DFT results

compound, case, method, remark, result
bare molybdenum (110) substrate, "band of the up-and-down vibration of H bonded to three Mo (mixed with the in-plane vibration of H bonded to three Mo; one mode per cell) at the reacting site after the step N2H4 → NHNH2* + H* (N2H4 dissociates at a bond to H), 1.1 nm² cell", rev-vdW-DF2, not checked against measurements; the product may have lower forms, IR band intensity per simulation cell (electric field along the surface normal) 0.6 km/mol
free-standing slab model of the anatase (I41/amd) TiO₂ (101) surface containing 6 cation layers, "2×1 cell, bare, doped with 1 Ta for Ti and 1 N for O per 39 Å² cell, dopants in the middle layers", r2SCAN+rVV10, not checked against measurements, minimum Ta–N distance 1.97 angstrom; bond-vector change averaged over bonds far from the dopants 0.01 angstrom
an extra Ni atom in amorphous Nb2O5, "charge +1, Fermi level at mid-gap, mean over cells' lowest sites", r2SCAN, not checked against measurements; a learned potential made the glass; charge or spin leaves the guest in some cells; the glass settled further in some cells, solution energy relative to bulk Ni -0.25 eV; formation energy with μ_Ni set to the energy of an isolated Ni atom -4.84 eV
SiO₂ on polar 4H-SiC surfaces, O atom (bonded to 3 Si at 1.80 to 1.90 Å; 2.6 Å from the defect's centre; 0.4 Å into the 4H-SiC from the interface at the C face (000-1) of 4H-SiC) at a Si vacancy (charge +1; spin moment 1 μB; 1.4 Å into the 4H-SiC from the interface at the C face (000-1) of 4H-SiC) in a stack, r2SCAN ΔSCF on HSE06 geometries, atoms' shifts narrowly missed their lab check; one small model of the interface; the mean of any spin-split line; atoms move off their sites, "E_B(O 1s, with defect) − E_B(O 1s, same atom without defect) 1.91 eV"